{"compound": "HF-modified H:Si(100)-(2×1) (0.8 added HF/nm², originally one H per dimer atom)", "system": "recoil ejection of SiHF from the surface, kick along the outward normal to the group SiHF as a whole, which has 2 Si-Si bonds to the surface and whose Si lies 1.34 Å below the highest atom, 1.18 nm² cell at 0 K, one trajectory after a recoil of 6.135 eV", "method": "r2SCAN molecular dynamics", "increase in potential energy at t = 11.8 fs [eV]": 0.96, "increase in potential energy at t = 22.3 fs [eV]": 2.22, "increase in potential energy at t = 37.3 fs [eV]": 3.63, "increase in potential energy at t = 61.3 fs [eV]": 4.93, "increase in potential energy at t = 106.3 fs [eV]": 5.44, "increase in potential energy at t = 157.3 fs [eV]": 4.48}